First-principles data

Compound  Space group  Case  Method  Remark  Result
CdPd2Te6  R-3  -  r²SCAN+rVV10  -  D_calc 7.75 g/cm^3; energy above the lowest-energy combination of other phases 59 meV/atom; energy of cohesion 3.09 eV/atom; D(E_F) 0.38 per eV per atom
AgMoO3  Pm-3m  (211) surface  r²SCAN  -  surface energy γ 1.01 J/m^2
double perovskite RhZnLa2O6  -  -  r²SCAN  -  elongation of the equilibrium crystal shape 1.05; flatness of the equilibrium crystal habit 1.01; proportion of the equilibrium particle surface occupied by the dominant facet type 24 %; average surface energy γ_avg of the Wulff particle 1.31 J/m^2; formation energy of a 5 nm nanoparticle -2.375 eV/atom; Wulff crystal sphericity 0.95
SnSrBa  Pnma  (001) surface plane  r²SCAN  on (001), N next to Ba and Sr, H to Ba and Sn  DFT-r2SCAN reaction barrier for NH3 dissociation starting from the free molecule and clean surface 0.08 eV; activation barrier E_a for NH3(ads) dissociation calculated with the r2SCAN functional 0.78 eV; E_TS(NH3 dissociation, r²SCAN) 0.08 eV
Ti8NiO18  C2/m  -  r²SCAN  -  modulus of elasticity in shear 67 GPa; tensile modulus 179 GPa
PdMnTeO6  P-31c  -  HSE06  -  calculated smallest valence-to-conduction band separation at the same k-point 2.78 eV; D_calc 6.10 g/cm^3; energy above the lowest-energy combination of other phases 27 meV/atom
BaBi2O6  P-31m  (0001) surface  r²SCAN  perhaps lowered by a distortion  surface energy γ 1.48 J/m^2
BiNb3O9  P21  no spin  r²SCAN  -  D_calc 6.17 g/cm^3; energy of cohesion 6.24 eV/atom